[GGA-PBEsol] BiNa2O6Ta in #146, at 8 GPa: ⟨ε∞⟩ = 5.496, n∞ (orientational average) = 2.344, birefringence (ne − no) = 0.025
[r²SCAN] YTl2BiS4 in P2/m: ⟨ε∞⟩ = 8.920, n∞ (orientational average) = 2.987
[r²SCAN] LaO6TaTi in #163: ⟨ε∞⟩ = 4.544, n∞ (orientational average) = 2.132, birefringence (ne − no) = -0.209
[r2SCAN+D4] CaMgPO4F in C2/c, +3.38% shear strain between [100] and [010]: ⟨ε∞⟩ = 2.623, n∞ (orientational average) = 1.619; vs experimental value: unstrained CaMgPO4F (isokite, C2/c): refractive index 1.594 (at 589 nm, monoclinic)
[GGA-PBEsol] HgS5SeZn5 in #156 (remark: doubtful): ⟨ε∞⟩ = 6.986, lattice thermal conductivity (κxx + κyy + κzz)/3 at 300 K = 3.564 W/(m·K), lattice contribution to the thermal conductivity normal to the c axis at 300 K = 4.746 W/(m·K), phonon thermal conductivity along the c-axis at 300 K = 1.200 W/(m·K), orientation-averaged phonon thermal conductivity at 300 K for isotopically pure material = 3.708 W/(m·K), n∞ (orientational average) = 2.643
[r²SCAN] Rb2LaBiTe4 in P2/m: ⟨ε∞⟩ = 7.176, n∞ (orientational average) = 2.679
[GGA-PBEsol] Al3BP4 in #38 (remark: doubtful): ⟨ε∞⟩ = 9.435, n∞ (orientational average) = 3.072
[r²SCAN] Ca3S3SrTe in #38: ⟨ε∞⟩ = 4.893, n∞ (orientational average) = 2.212
[r²SCAN] Cs2Na2HfTe4 in C222: ⟨ε∞⟩ = 3.806, n∞ (orientational average) = 1.951
[GGA-PBEsol] K2CaSnO4 in P2/m: ⟨ε∞⟩ = 3.654, n∞ (orientational average) = 1.911
[LDA] orthorhombic perovskite KNbO3, +2.4% biaxial strain in the (001) plane, other dimensions held: ⟨ε∞⟩ = 5.241, n∞ (orientational average) = 2.289; vs experimental value: unstrained KNbO3 (Amm2): electronic permittivity 4.5 (single crystal, at 1060 nm, square of refractive index at 1.06 um), refractive index 2.3
[r²SCAN] AsCa2CsRbSb in #99: ⟨ε∞⟩ = 5.424, n∞ (orientational average) = 2.329, birefringence (ne − no) = -0.101
[r²SCAN] AsClSr2 in #166: ⟨ε∞⟩ = 5.024, n∞ (orientational average) = 2.241
[SG4] RbTaF6 in Fm-3m, -1% uniaxial strain along [001]: ⟨ε∞⟩ = 1.693, n∞ (orientational average) = 1.301, birefringence (ne − no) = 0.002
[LDA] AsClTe in #186 (remark: doubtful): ⟨ε∞⟩ = 12.81, n∞ (orientational average) = 3.579
[GGA-PBEsol] AlNbO6Pb2 in #225, +1.2% shear strain between [001] and [110]: ⟨ε∞⟩ = 6.860, n∞ (orientational average) = 2.619
[r²SCAN] F6ScTl in #148: ⟨ε∞⟩ = 2.445, n∞ (orientational average) = 1.564, birefringence (ne − no) = 0.030
[GGA-PBEsol] F6Fr3Sc in #87: ⟨ε∞⟩ = 2.523, n∞ (orientational average) = 1.588, birefringence (ne − no) = 0.012
[GGA-PBEsol] CdMgSeTe3Zn2 in #8 (remark: doubtful): ⟨ε∞⟩ = 7.774, n∞ (orientational average) = 2.788
[LDA] HfGe2N4 in I-42d: ⟨ε∞⟩ = 7.088, n∞ (orientational average) = 2.662, birefringence (ne − no) = -0.071
[r2SCAN+D3(BJ)] C2La2OS in #8: ⟨ε∞⟩ = 4.824, n∞ (orientational average) = 2.196
[r²SCAN] AsAuCs2 in #63, -0.75% biaxial strain in the (001) plane (remark: doubtful): ⟨ε∞⟩ = 6.360, n∞ (orientational average) = 2.522
[GGA-PBEsol] NbS4Y in #13 (remark: doubtful): ⟨ε∞⟩ = 12.35, n∞ (orientational average) = 3.515
[GGA-PBEsol] AgAlO2 in Pna21 (remark: doubtful): ⟨ε∞⟩ = 4.506, n∞ (orientational average) = 2.123
[LDA] PbS4Sr3 in #123 (remark: doubtful): ⟨ε∞⟩ = 7.383, n∞ (orientational average) = 2.717
[GGA-PBEsol] CaPb2SnTe4 in #123, -2.4% biaxial strain in the (001) plane (remark: doubtful): ⟨ε∞⟩ = 28.95, n∞ (orientational average) = 5.380
[GGA-PBEsol] HgS2Se2Zn3 in #25 (remark: doubtful): ⟨ε∞⟩ = 8.052, n∞ (orientational average) = 2.838
[GGA-PBEsol] CaO2Sr in #62: ⟨ε∞⟩ = 3.872, n∞ (orientational average) = 1.968
[r²SCAN] BeAu2SiS4 in I-4: ⟨ε∞⟩ = 7.594, n∞ (orientational average) = 2.756
[GGA-PBEsol] AgSbO2 in C2/c, on the lattice of NaSbO2 (remark: doubtful): ⟨ε∞⟩ = 7.345, n∞ (orientational average) = 2.710
[r2SCAN+D3(BJ)-ATM] Br3ClCs2F2Se in #42: ⟨ε∞⟩ = 3.300, n∞ (orientational average) = 1.817
[r²SCAN] As4Ge2K3Rb in #8, +1% uniaxial strain along [100] (remark: doubtful): ⟨ε∞⟩ = 6.023, n∞ (orientational average) = 2.454